When Ru2TaNbN4 in P3m1 is calculated with PBEsol, the density of states within about 0.2 eV of the Fermi level is 0.535 states/eV per atom.